* trigonal HfZr$_{2}$Se$_{6}$ (P-3m1): r2SCAN meta-GGA theoretical density 5.75 g/cm³, ΔE vs. competing phases 1 meV atom⁻¹, E$_{coh}$ per atom 5.23 eV per atom
* SrBPO5 (P3121): evGW0 theoretical energy gap 9.29 eV
* orthorhombic Ca$_{3}$MgO$_{4}$ (Cmmm): r2SCAN meta-GGA incompressibility 125 GPa
* tetragonal magnesium cobalt hydride (I4mm): r2SCAN meta-GGA formation enthalpy -0.29 eV per atom [lab value: Mg2CoH5 (P4/nmm): formation enthalpy = -215 kJ/mol]